When the (11-20) surface of RhTeS2 (space group R-3m) (7.1 Å film) is calculated with r2SCAN, the nearest-neighbor distance averaged over all atoms is 2.386 Å, the extent of the slab's atomic coordinates along the surface normal is 5.262 Å and the shortest interatomic distance is 2.229 Å.

We ran r2SCAN+SOC on zinc tungstate (0 1 0) (space group P2_1/c) (11.7-Å-thick slab) and found that its electron affinity is 5.0 eV.

We ran LDA on the (110) surface of Ge2Si3 (space group C2/c) (9.4 Å film, hydrogen-capped) and found that its electron affinity is 3.6 eV.

We ran r2SCAN on a substitutional Mo impurity at the Cd site in zinc-blende cadmium telluride (space group F-43m) (1 out of 16) (remark: doubtful: a missing or small moment may come from starting with too little spin, or none) and found that its total spin magnetic moment of the cell is 0.001 μ_B and its largest local spin magnetic moment μ_spin is 0.000 μ_B.

When a substitutional Ge impurity at the Al site (next to 6 Al, 2 Cu, 2 Ti and 2 W) in Al8CuWTi2 (space group Amm2) (1 out of 24) is calculated with HISS, the density of states within about 0.4 eV of the Fermi energy is 0.310 states/eV per atom.

When a substitutional Ga impurity at the Hg site in HgTlAsS3 (space group Cmce) (1 out of 4) is calculated with PBEsol (remark: doubtful), the a is 8.077 Å, the average bond length at the dopant site (4 nearest neighbors) is 2.302 Å and the relative change in mean atomic volume is -1.918 %.

We ran LDA on Ni5Pt6Si (0 1 0) (space group Cmmm) (5.8-Å-thick slab) (remark: doubtful: it includes the strain energy of another functional's geometry) and found that its surface energy per unit area is 2.8 J m-2.

When the (110) surface of AuZn2Ga (space group P4/mmm) (12.3 Å film) is calculated with HSE12 (remark: doubtful: it includes the strain energy of another functional's geometry), the surface energy per unit area is 0.5 J m-2.